Computed values

formula  symmetry  functional  remark  formation energy referenced to the P4̄m2 phases of Zn₂SSe and Mg₂SSe [meV per atom]
orthorhombic ZnMgSSe  I2₁2₁2₁  LAK  doubtful: it includes the strain energy of another functional's geometry  7.718